Computed values

aqueous equilibrium [La(HSO4)(H2O)7]²⁺ + H2O ⇌ [La(SO4)(H2O)8]⁺ + H⁺, ligand, in any protonation state: sulfate
functional: ωB97M-V/SMD//B3LYP-D4 with 12 explicit outer waters
remark: this method missed its lab check; the method's mean absolute error on like measurements is 1.6 log units
dissociation constant (pKa, 25 °C): -2.8
Δ_rG° at 25 °C: -16.0 kJ/mol

O2* splitting into 2 O* on Ru(0001) precovered with 3.1 Me-amd per nm², 1.59 nm² cell, Me-amd: N,N'-dimethylacetamidinate
functional: harmonic transition-state theory on optB88-vdW//rev-vdW-DF2
remark: the same calculation in rev-vdW-DF2 missed its lab check on clean surfaces' barriers
log10 k_fwd (s⁻¹) at 200 °C: 12.7
log10 k_fwd (s⁻¹) at 300 °C: 12.8
log10 k_fwd (s⁻¹) at 400 °C: 12.8
log10 of the reverse rate constant in s⁻¹ at 300 °C, per site at unit coverages: -17.1

Cl-terminated Si0.5Ge0.5(100)-(2×1) (one Cl per dimer atom), F atom (bonded to Si of the surface) of reacted XeF2 (split into Xe (with no bond to the surface), F (on Ge and Si) and F (on Si)), coverage 0.82 per nm²
functional: HSE06 ΔSCF on r2SCAN+rVV10 geometries
remark: its lab check passed, but had no case like this; one random arrangement of the alloy; other products may be lower
F 1s core-level binding energy (CLBE, from the surface's pre-adsorption vacuum level, aligned to one measured peak): 690.66 eV

bare TiN(100), Si atom (bonded to 4 O, and to N of the surface) of intact adsorbed Si(OEt)4, coverage 0.86 per nm²
functional: r2SCAN on r2SCAN+rVV10 geometries
ground-state q_Bader(Si): 3.16 e

amorphous In-Ga oxide (In:Ga = 1:1), In atom (bonded to 6 O; 2.67 Å from the defect) at an O vacancy holding one H (charge +1; as H on metal; the missing O was bonded to 3 In and 1 Ga; nearest metals In at 2.5 Å, In at 2.5 Å, In at 2.7 Å, Ga at 2.7 Å and In at 3.0 Å)
functional: DFT (r2SCAN)
remark: not checked against measurements; a learned potential made the glass; includes a lasting rearrangement of the glass; without the cell's charged background, about 0.2 eV higher per unit of positive charge; with the core hole its sign may differ
initial-state In 1s core-level shift (CLS) from the mean In binding energy in the defect-free film: 0.28 eV
In 1s binding energy shift in the initial-state approximation, relative to the same atom without the defect: 0.18 eV

perovskite-type CaTiO3 co-doped on the Ca sublattice with 1 La and 1 Na per 8 formula units, lowest arrangement found, stress-free, space group Pm, pseudocubic axes a ≤ b ≤ c
functional: DFT (LDA)
remark: not checked against measurements; the perovskite cell's tilts and polarity may come from its cation order; includes local shifts around the defects
average Ti polar off-centering along a: 0.000 Å
mean Ti polar displacement along the b axis: 0.050 Å
average Ti polar off-centering along c: 0.004 Å

amorphous ternary oxide containing gallium and zinc in a mole ratio of 1 to 1, O atom (bonded to 2 Ga and 1 Zn; 2.28 Å from the defect) at an O vacancy with one H 2.2 Å away (charge -1; as H on metal; the missing O was bonded to 1 Ga and 3 Zn; the metals nearest to the vacant site are Zn at 1.5 Å, Zn at 1.9 Å, Zn at 2.1 Å, Ga at 2.3 Å and Ga at 3.4 Å)
functional: HSE06 on r2SCAN geometries
remark: such values missed their lab check; a learned potential made the glass; the structure isn't a minimum in HSE06; metals trap two of the electrons
C_Q(¹⁷O): 4.88 MHz

c-In2O3, Cr at the In position, C2-symmetric In site, neutral, 3 unpaired electrons
functional: r2SCAN + T-matrix and Boltzmann transport
remark: this method missed its lab check; leaves out scattering by the defect's spin or reorientation
number density of defects degrading the 300 K lattice thermal conductivity by 10%: 2.6e+20 cm⁻³

rearranged form of amorphous InGaZnO4 with OH, recoil ejection of Ga(OH) from the surface, kick along the outward normal to the group Ga(OH) as a whole, which has 3 Ga-O bonds to the surface and whose Ga lies 2.48 Å below the highest atom, 1.16 nm² cell at 0 K, one trajectory after a recoil of 16.61 eV, the departing fragment being the kicked atoms with any ligands that hung on them, less any that have broken away
functional: r2SCAN molecular dynamics
remark: may be off, as the trajectory didn't conserve energy well; a learned potential made the glass
restoring (binding) force on the ejecting fragment at 8.73 fs: 4.11 eV/Å
restoring (binding) force on the ejecting fragment at 17.73 fs: 5.12 eV/Å
restoring (binding) force on the ejecting fragment at 28.23 fs: 5.21 eV/Å
restoring (binding) force on the ejecting fragment at 38.73 fs: 4.69 eV/Å
restoring (binding) force on the ejecting fragment at 52.23 fs: 2.87 eV/Å
restoring (binding) force on the ejecting fragment at 65.73 fs: 1.52 eV/Å

O vacancy with 2 N in place of 2 O beside it near the interface of Al2SiO5 on GaN(0001), 0.8 Å into the amorphous Al2SiO5 from interface 1, the Ga face, (0001), of GaN against Al2SiO5
functional: hybrid DFT (HSE06)
remark: one site in one model; its depth differs with its charge; this method missed its lab check
69Ga isotropic hyperfine interaction at the main spin-bearing atom, charge state -1: 2642.8 MHz

ordered Sc0.125Al0.875N (Cm), Li at the Sc position, an ordered alloy
functional: DFT (r2SCAN)
closest lithium–nitrogen distance, charge state +3: 1.82 Å
displacement of Li from the lattice site in charge state +3: 0.62 Å
closest lithium–nitrogen distance, charge state 0: 1.91 Å
displacement of Li from the lattice site in charge state 0: 0.09 Å
closest lithium–nitrogen distance, charge state -1: 1.93 Å
displacement of Li from the lattice site in charge state -1: 0.15 Å

CoSi2 (Fm-3m), Rh on Co's site, rich limits set by the pure elements or spontaneous vacancies, ignoring other compounds
functional: RPBE on r2SCAN geometries
remark: not checked against measurements
solution energy of Rh under Co-rich conditions, relative to bulk Rh: -0.04 eV
solution energy of Rh under Si-rich conditions, relative to bulk Rh: -1.28 eV